Simulation summary

trigonal GdAl₂Ge₂(10-11) [P-3m1] | DFT-r2SCAN | E_surf: 0.77 J/m²
Cu2CdGeTe2Se2 [Fmm2], (001) surface | DFT-r2SCAN | E_surf: 0.31 J/m²
hexagonal LaPt₃Ga₂(20-21) [P6/mmm] | DFT-r2SCAN | E_surf: 1.23 J/m²
cubic Gd₆Zn₂₃(110) [Fm-3m] | DFT-r2SCAN | E_surf: 1.23 J/m²
tetragonal TaZn₂Ga(110) [P4/mmm] | DFT-r2SCAN | E_surf: 1.87 J/m²
niccolite (nickel arsenide), (11-20)-oriented surface, no spin | r²SCAN+rVV10 | E_surf: 1.20 J/m²
tetragonal Fe₅Si₂B(101) [I4/mcm] | DFT-r2SCAN | E_surf: 1.93 J/m²
tetragonal indium monosulfide(211) [I4/mmm] | DFT-r2SCAN | E_surf: 0.28 J/m²
tetragonal ordered Mg₀.₅Hg₀.₂₅Cd₀.₂₅Se(001) [P-4m2] | r²SCAN+rVV10 | E_surf: 0.25 J/m²
hexagonal LiBaAs(11-23) [P-6m2] | r²SCAN+rVV10 | E_surf: 0.75 J/m²
orthorhombic KSr₄(BO₃)₃(110) [Ama2] | DFT-r2SCAN | E_surf: 0.79 J/m²
rhombohedral Y₁₈Cu₆ZrSi₅S₄₂(01-12) [R3] | DFT-r2SCAN (remark: perhaps lowered by a distortion) | E_surf: 0.66 J/m²
ZrRhSi [Pnma], (112) surface | DFT-r2SCAN | E_surf: 2.08 J/m²
La3Au3Bi4 [I-43d], (321) surface | DFT-r2SCAN (remark: may be polar) | E_surf: 0.87 J/m²
face-centered cubic iridium(111) | r²SCAN+rVV10 | E_surf: 2.99 J/m²
tetragonal NbNi₂B₂(103) [I4/mmm] | DFT-r2SCAN | E_surf: 2.79 J/m²